Simulation summary

According to PBE0-D3(BJ), gaseous TiCp(OiPr)3 has a shortest Ti-C distance (centre to ligand) of 2.378 Å, a longest Ti-C distance (centre to ligand) of 2.391 Å, a shortest Ti-O distance (centre to ligand) of 1.797 Å, a longest Ti-O distance (centre to ligand) of 1.829 Å, an intrinsic atomic orbital charge on the central Ti of 1.43 e and a Bader charge on the central Ti of 2.19 e. At the PBE0-D3(BJ) level, gaseous Ti(vinyl)4 shows a shortest Ti-C distance (centre to ligand) of 2.045 Å, a longest Ti-C distance (centre to ligand) of 2.070 Å, an intrinsic atomic orbital charge on the central Ti of 1.32 e and a Bader charge on the central Ti of 1.97 e. At the ωB97X-D3(BJ) level, gaseous TiCp2Me (name: bis(cyclopentadienyl)(methyl)titanium) shows a shortest Ti-C distance (center to ligand) of 2.159 Å, a longest Ti-C distance (center to ligand) of 2.379 Å, a C-Ti-Cp angle of 110 degrees and a Cp-Ti-Cp angle of 139 degrees. At the ωB97X-D3(BJ) level, gaseous TiCpH3⁻ (doublet, anion of: (cyclopentadienyl)trihydridotitanium) shows a shortest Ti-C distance (center to ligand) of 2.358 Å, a longest Ti-C distance (center to ligand) of 2.469 Å, a shortest Ti-H distance (center to ligand) of 1.792 Å, a longest Ti-H distance (center to ligand) of 1.818 Å, a smallest Cp-Ti-H angle of 109 degrees and a largest Cp-Ti-H angle of 131 degrees.